Calculated properties

compound & case & method & remark & result \\
\hline
clean (110) surface of RuAl & surface Al atom (bonded to 6 Ru and 3 Al, and to Cl of the adsorbate; level with the adsorbate-free surface's top heavy atom) beside reacted ClF3 (split into Cl (on Al and Ru), F (on Al and Ru) and 2 × F (on Al)), adsorption density 1.00 nm⁻² & PBEsol ΔSCF on r²SCAN+rVV10 geometries & its lab check passed, but had no case like this; its calibration, in a metal, may not carry over; other products may be lower & Al 2p3/2 core-level binding energy (CLBE, Fermi-level reference, aligned to one measured peak) 72.31 eV \\
surface reaction Ti(CH3)(NH2)Cl3_ads → Ti(CH3)(NH)Cl3_ads + H_ads on TiN(100), N/Ti termination & - & r²SCAN+rVV10//rev-vdW-DF2 & the same calculation in rev-vdW-DF2 missed its lab check & reaction barrier measured from the adsorbed reactant 1.38 eV \\